Calculated properties

r²SCAN gives an In atom (bonded to 4 O; to 5 O without the defect; 2.23 Å from the defect) at an O vacancy (charge 0; the missing O was bonded to 1 In, 1 Ga and 1 Zn; nearest metals Zn at 1.6 Å, Ga at 1.6 Å, In at 2.2 Å, Ga at 3.2 Å and Ga at 3.7 Å) in amorphous indium gallium zinc oxide with an atomic ratio of In:Ga:Zn = 3:2:1 (remark: such values missed their lab check, which had only other elements; a learned potential made the glass) a ¹¹⁵In C_Q of -194 MHz and an EFG tensor asymmetry of 0.54.

r²SCAN predicts that an In atom (bonded to 6 O; 3.24 Å from the defect) at interstitial H (charge -1; as a hydroxyl; nearest metals Zn at 2.4 Å, In at 2.5 Å, Zn at 2.6 Å, In at 2.7 Å and Zn at 2.7 Å) in amorphous In-Zn-O with In:Zn = 1:2 (remark: such values missed their lab check, which had only other elements; a learned potential made the glass; it may ionize in a larger cell; metals trap two of the electrons, and in HSE06 such forms are almost never as stable as charge +1) has a ¹¹⁵In C_Q of -229 MHz and an EFG tensor asymmetry of 0.63.

HSE06 on r2SCAN geometries gives Si3Ge (P-4m2) with Mn on 2.08% of the Si sites (7.5×10²⁰ cm⁻³) (ordered alloy, periodic array of neutral dopants, site beside 2 Si and 2 Ge, at the undoped r2SCAN lattice, site symmetry mm2, no spin-orbit coupling) (remark: not checked against measurements; another form is close in energy, and other methods may prefer it; its carriers are neither clearly free nor bound) a dopant-induced CB edge shift (host-core reference) of 0.066 eV, a CBM spectral weight of 93 % and a Mn share of the CB edge of 1.8 %.

r2SCAN+rVV10//rev-vdW-DF2 gives the surface reaction HfHNCl_ads → HfHCl_ads + N_ads on HfN(100) terminated by both Hf and N atoms (remark: the same calculation in rev-vdW-DF2 missed its lab check) a reaction barrier measured from the adsorbed reactant of 3.15 eV.

r2SCAN+rVV10 gives a shorted capacitor of wurtzite Zn0.67Mg0.33O (0001) between Hf(0001) electrodes (8 cation planes thick, ordered alloy with zigzag chains of the rarer cation, hcp Hf strained to fit the film, single domain) (remark: not checked against measurements; an interface reacted; a band edge is near the Fermi level in r2SCAN+rVV10, so carriers may spill into the film) a zero-field P_z of the mid-film structure (layered hexagonal reference) of 83.0 μC/cm² and an electric displacement field at the center of the film of 83.5 μC/cm².

HSE06 gives Rh on the Zn site in wurtzite ZnO (global-minimum configuration found for each charge state) (remark: not checked against measurements) a formation energy change ΔE_form at the VBM for defect charge +1 and a -1.5% hydrostatic change in cell volume of 113 meV, a formation energy change ΔE_form at the VBM for defect charge +1 and a +1.5% hydrostatic change in cell volume of -113 meV, a strain-induced shift in formation energy under -2% in-plane biaxial strain on (001), q = +1, E_F = E_VBM of 337 meV, a strain-induced shift in formation energy under +2% in-plane biaxial strain on (001), q = +1, E_F = E_VBM of -329 meV, a change in defect formation energy at -1% strain under uniaxial stress along [100] for charge state +1, most favorable orientation, Fermi level at the VBM of 62 meV and a change in defect formation energy at +1% strain under uniaxial stress along [100] for charge state +1, most favorable orientation, Fermi level at the VBM of -33 meV.

r2SCAN+rVV10 gives the reaction Ge-Se + CH3OH → Ge-OCH3 + H-Se of one molecule with one Ge-Se bond in GeSe in non-crystalline form (at the saddle point for breaking one 2.36 Å bond between the attacked Ge (bonded to 4 Se) and the leaving Se (bonded to 2 Ge, bond angle 97°), selected for its low transition state) (remark: a learned potential made the glass; a higher saddle may lie on the way) a ν_imag (rest of the glass frozen) of 92 cm^-1, a d(Ge–Se) between the attacked and leaving atoms of 3.93 Å, a Ge–O_mol distance at the attacked Ge of 1.85 Å, a distance d(O–H) between the molecule's O and the H being transferred of 1.30 Å and a distance between the leaving-group selenium and the transferring hydrogen of 1.62 Å.

DD-RSH-CAM gives interstitial Ag in trigonal Te [P3121] (remark: a lower state may be missing; this method missed its lab check) a q_max (stable charge states) of 1 e and a minimum stable charge q_min of 0.00 e.

r2SCAN+rVV10//rev-vdW-DF2 predicts that the reaction Si2H6* → 2 SiH3* on Si-terminated IrSi(011) (axes b < a < c) precovered with 7.6 Si per nm² (1.57 nm² surface supercell) (remark: the same calculation in rev-vdW-DF2 missed its lab check on clean surfaces' barriers; it binds differently on the clean surface; the clean surface's value is doubtful) has a transition-state destabilization relative to the clean surface, both energies referenced to the gas (positive = less stable) of 0.24 eV.

LAK ΔSCF on r2SCAN geometries gives a metal with a share of the trapped electrons at interstitial H (charge -1; with two electrons trapped on metals) in amorphous InGaZnO4 quenched at 270 K/ps (remark: not checked against measurements; a learned potential made the glass; without the cell's charged background, about 0.2 eV higher per unit of positive charge; some sites may ionize in a larger cell; some sites aren't minima in HSE06; some sites include a lasting rearrangement of the glass; most sites are probably less stable than at charge +1) a mean shift in In 3d core-electron binding energy (ΔCEBE) across 38 sites where the atom is indium, measured from that element's average in the defect-free film of -0.43 eV, a lowest shift in In 3d core-electron binding energy (ΔCEBE) among 38 indium sites, measured from the indium mean in the defect-free film of -0.85 eV, an In 3d binding energy minus its mean over In atoms in the defect-free film, highest of 38 sites where the atom in question is In of 0.08 eV and an In 3d XPS binding-energy shift from the element's average in the defect-free film (mean over the 18 sites 4-fold coordinated by O) of -0.48 eV.

G0W0@ωB97X-D3(BJ)//ωB97X-D3(BJ) predicts that gaseous InCl3(thf) (name: trichloro(tetrahydrofuran)indium) (remark: not checked against measurements) has a binding energy of occupied level 2, counted from the highest, with levels of like energy grouped of 11.6 eV, a binding energy of occupied level 3, counted from the highest, with levels of like energy grouped of 11.9 eV, a binding energy of occupied level 4, counted from the highest, with levels of like energy grouped of 12.4 eV, a binding energy of occupied level 5, counted from the highest, with levels of like energy grouped of 13.3 eV, a binding energy of occupied level 6, counted from the highest, with levels of like energy grouped of 13.3 eV and a binding energy of occupied level 7, counted from the highest, with levels of like energy grouped of 13.8 eV.

HSE06 on r2SCAN geometries gives a Zn atom (bonded to 4 O; 3.37 Å from the defect) at an O vacancy (charge +2; the missing O was bonded to 1 In and 2 Zn; nearest metals In at 2.1 Å, Zn at 2.3 Å, Zn at 2.4 Å, Zn at 3.1 Å and Zn at 3.1 Å) in amorphous In-Zn oxide (In:Zn = 1:5) (remark: such values missed their lab check; a learned potential made the glass; the sign means little, as η is near 1) a ⁶⁷Zn quadrupolar coupling constant C_Q of -14.0 MHz.

BEEF-vdW on rescaled rev-vdW-DF2 geometries gives Rh substituting for one Si atom at a depth of 5.6 Å in Si-terminated ZrSi2(021) (lattice parameters c < a < b) (remark: the same calculation in rev-vdW-DF2 missed its lab check on pure metals) a substitution energy of Rh for Si relative to bulk Rh and bulk Si of 0.95 eV.

BEEF-vdW on rev-vdW-DF2 geometries gives an ordered monolayer of the carboxylic acid C12H25NO2 (R-COOH → RCOO* + ½ H2, R = 11-aminoundecyl) on clean Mo(110) (4.09 × 10¹⁴ molecules/cm², 2 per cell) (remark: not checked against measurements) a Φ_bare of 4.80 eV.

ωB97M-V/C-PCM//B3LYP-D4 predicts that the aqueous oxidation of the Si-Sb bond of Si(OH)3-SbH2 (a cluster model of antimony-doped silicon) by peracetic acid (+3 explicit H2O, 1 M etchant, 1-step oxidation) (remark: this method missed its lab check) has a Gibbs free energy barrier at 25 °C (largest rise from the reactants or any preceding minimum) of 78.9 kJ mol⁻¹ and a decadic logarithm of the Eyring–Polanyi rate per bond in s⁻¹ at 25 °C with etchant at 1 mol dm⁻³ of -1.0.

r²SCAN predicts that tetragonal Al3Nb [I4/mmm] has a mean Bader charge on niobium of -0.59 e and a mean Bader charge on aluminum of 0.19 e.

r2SCAN+rVV10 on rev-vdW-DF2 geometries gives an ordered monolayer of the alkyne C6H10 (R-C≡CH → RCC* + ½ H2, R = butyl) on clean Ag(111) (3.97 × 10¹⁴ molecules/cm², 2 per cell) (remark: this kind of calculation missed its lab check; such changes were mostly too negative) a work function change upon coating of -1.47 eV.

r²SCAN gives an O vacancy (charge 0) in amorphous indium gallium zinc oxide with an atomic ratio of In:Ga:Zn = 3:1:2 (remark: not checked against measurements; a learned potential made the glass; with the core hole its sign may differ; some sites may ionize in a larger cell; some sites include a lasting rearrangement of the glass) an initial-state O 1s binding energy shift (averaged over O atoms within 4 Å of the defect, relative to the same atoms in the defect-free structure, mean of 24 sites) of 0.01 eV, a ΔBE(O 1s) (initial state, with defect minus without for the same atoms, mean over O at r ≤ 4 Å from the defect, min over 24 sites) of -0.22 eV, a defect-induced change in the average initial-state 1s binding energy of the same oxygen atoms within 4 Å of the defect (maximum across 24 sites) of 0.17 eV and a 1σ of ΔE_B(O 1s, initial state) over 24 sites, each averaged over O within 4 Å of the defect, referenced to those atoms without the defect of 0.10 eV.

LAK ΔSCF on r2SCAN geometries gives an N atom (bonded to 5 Ti at 2.04 to 2.09 Å; 2.7 Å from the defect's centre; 2.2 Å into the electrode from the electrode's outer plane) at Si on Ti's site (0.5 Å outside the electrode's outer plane) in a stack of monoclinic HfO2(010) between TiN(001) electrodes (remark: atoms' shifts narrowly missed their lab check; one small model of the interface; the stack has a lower, rebuilt form) a N 1s binding energy shift with respect to the same atom without the defect of -0.49 eV.

r2SCAN+rVV10 predicts that an As dangling bond (back-bonded to two Ga) near the Al2O3/As-terminated GaAs(001) interface (0.7 Å into the GaAs from interface 1, the upper As-terminated (001) face of GaAs against Al2O3, total charge 0, reaction: among the atoms of As-H + H2O, a step that breaks As-H and O-H and forms As-As, Al-O and H-H) (remark: one path at one site in one model; not checked against measurements) has an initial-state energy E_IS referenced to the isolated neutral passivated dangling bond and H2O(g) of -0.66 eV and an E_FS relative to isolated neutral passivated site + H2O(g) of -1.31 eV.

PBEsol predicts that Be-doped polar orthorhombic HfO2 (Pca2₁) with Be on 3.12% of cation sites and charge-compensating vacancies on 1.56% of O sites ((001) film, +2% biaxial strain, Hf31BeO63 SQS cell, homogeneous polarization switching via the tetragonal phase) (remark: not checked against measurements; the tetragonal structure is no minimum here, so the path may pass by others) has a ΔE between final and initial polarization states, E_final − E_initial, with dopants kept on their original sites of 0.2 meV per formula unit and a half of the polarisation reversal 2P_s along the c-axis of 42.7 μC/cm².

HSE06 on r2SCAN+rVV10 geometries predicts that layered hexagonal (held flat) GaN with Be on 25% of the cation sites and Hf on 25% of the cation sites (stress-free, one quasi-random Ga24Be12Hf12N48 cell) (remark: this method missed its lab check) has a computed band gap (counting any defect levels) of 2.20 eV.

r2SCAN on HSE06 geometries gives Tc on Ti's site in rutile TiO2 [P42/mnm] (charge 0, spin 3/2, about D2h symmetry, nucleus: O with 2 Ti at 1.95 Å and 1 Tc at 2.00 Å, 2.0 Å from the atom with the most spin, mean of 2 alike) (remark: in a test radical the isotropic part was over 25% off the all-electron value) a ¹⁷O A_iso of -0.78 MHz and a ¹⁷O anisotropic hfi parameter (A∥ − a)/2 of 1.35 MHz.

rev-vdW-DF2 predicts that substitutional Hf on the Mo site with an adjacent H adatom in freestanding single-layer 2H-MoSe2 has a favored charge state with the Fermi energy at the gap centre of -1 e.

PBE0-D3(BJ)/SMD//B3LYP-D4 gives the aqueous cleavage of the Si-Si bond of Si(OH)3-SiH2F (a cluster model of silicon) by OH⁻ (3 further explicit waters, etchant at 1 mol/L, associative path) (remark: this method missed its lab check; the change with temperature is unreliable) a decadic logarithm of the Eyring–Polanyi rate per bond in s⁻¹ at 80 °C with etchant at 1 mol dm⁻³ of 4.7.

PBE0-D3(BJ)//ωB97X-D3(BJ) gives the gas-phase formation of PtF5I and HF from PtF6 and HI by protonolysis (remark: the same calculation in ωB97M-V missed its lab check on transition metals' reaction enthalpies; strong spin-orbit coupling is left out) a reaction enthalpy ΔH_r (298 K) of -187.1 kJ mol⁻¹.

PBEsol on HSE06 geometries predicts that F on O's site next to Nb on Hf's site in monoclinic HfO2 [P21/c] (charge 0, spin 1, on the O site with 3 Hf at a mean 2.08 Å, about C1 symmetry, nucleus: Hf with 7 O at 2.04 to 2.26 Å, 3.33 Å from the atom with the most spin) has a Voronoi atomic spin population ρ of 0.022 electrons.

r2SCAN molecular dynamics predicts that the W knock-on in WSe2 (2H phase, Se coordination 6, 150 atoms, 0 K, r2SCAN+rVV10 a and c, recoil ~3° from the direction opposite one bond, 42° from the nearest bond, polar angle 47° from c, impact parameter 1.4 Å relative to the Se atom 3.9 Å ahead, one trajectory, recoil energy 24.8 eV) has a PKA kinetic energy at t = 9.71 fs of 22.00 eV, a PKA kinetic energy at t = 14.47 fs of 18.95 eV, a PKA kinetic energy at t = 19.65 fs of 15.32 eV, a PKA kinetic energy at t = 28.6 fs of 10.71 eV, a PKA kinetic energy at t = 42.31 fs of 7.43 eV and a PKA kinetic energy at t = 64.35 fs of 4.10 eV.

r²SCAN gives vanadium on the Nb site in ferroelectric NbLiO3 a nearest-neighbour V–O distance, charge state -3 of 1.98 Å and a V dopant offset from the lattice site at q = -3 of 0.15 Å.

HISS predicts that the Ga–vacancy complex (Ga_Al–V_N) in 2H-AlN (spin magnetic moments of 1 and 0 μB in charge states 0 and -1, respectively, metastable in charge state 0) (remark: such values missed their lab check) has an emission FWHM at 0 K for electron capture in charge state 0 of 0.52 eV and a spectral width of the emission at T = 0 K (h⁺ capture, initial q = -1) of 0.55 eV.

rev-vdW-DF2 predicts that the band of the skeletal bend at C bonded to O and Ru (mixed with the skeletal bend at Ru bonded to two C and three O; torsion of OH bonded to Si; the lower in wavenumber of 2 such; one mode per cell) at the reacting site after the step O-Ru(C5H5)(CO)2* + H2O → O-Ru(OH)(CO)2* + CpH (earlier: RuCpEt(CO)2 binds at O-H and loses Et as C2H6) on α-cristobalite SiO2(101) with a single-silanol density of 4.9 nm⁻² (1.6 nm² supercell) (remark: such values missed their lab check in r2SCAN+rVV10; the product may have lower forms; less sure, as it couples to atoms that were held) has a harmonic wavenumber of 468 cm^-1.

LAK on r2SCAN geometries predicts that an In atom (neighbours O at 2.12, 2.14, 2.15, 2.17 and 2.24 Å; H at 2.07 Å; nearest metal In at 3.18 Å; 2.07 Å from the defect) at an O vacancy holding two H (charge +2; as one H on metal and a hydroxyl; the missing O was bonded to 3 In; nearest metals In at 2.1 Å, In at 2.1 Å, In at 2.2 Å, In at 3.0 Å and In at 3.5 Å) in amorphous indium gallium zinc oxide with an atomic ratio of In:Ga:Zn = 4:1:1 (remark: such values missed their lab check, which had only other elements; a learned potential made the glass; the structure isn't a minimum in HSE06; the sign means little, as η is near 1) has a ¹¹⁵In C_Q of -102 MHz and an EFG tensor asymmetry of 0.96.